DFT results

r2SCAN run on tetragonal hafnium platinum antimonide Hf₂Pt₉Sb (P4/mmm) finished: a-axis lattice constant = 4.014 Å, unit-cell edge length c = 12.14 Å
WC run on tetragonal Ir₂RhPt intermetallic (P4/mmm) finished: electronic DOS in a window of about ±0.4 eV centered on the Fermi energy = 1.311 states/eV per atom
HSE06 run on V8Co (I4/mmm), (110) surface, 6.2 Å film finished: electronic DOS in a window of about ±0.2 eV centered on the Fermi energy = 0.806 states/eV per atom
HSE06 run on tetragonal magnesium yttrium scandium carbide MgY₂ScC (P4/mmm), neutral carbon vacancy, 30-atom supercell, referenced to the pure elements (remark: doubtful: it includes the strain energy of another functional's geometry) finished: E_form = 1.0 eV
r2SCAN run on tetragonal Y₂Cu₇Al intermetallic (P4̄m2), copper-site lithium (site 2 of 5), 1/28 substitution finished: electronic DOS in a window of about ±0.4 eV centered on the Fermi energy = 0.497 states/eV per atom
r2SCAN run on (010)-oriented perovskite BiInO₃ surface (Pna2₁), 5.6 Å thick film finished: ionization energy = 5.4 eV
MACE-MPA-0 (machine-learned potential) run on monoclinic CaCu₃Si₂Ge₂O₁₂ (C2/m) finished: formation energy per atom = -1.8 eV atom⁻¹
r²SCAN+D3(BJ) run on TaMo3ReS10 (Cm), sheet, 2 layers finished: cleaving energy = 0.5 J/m2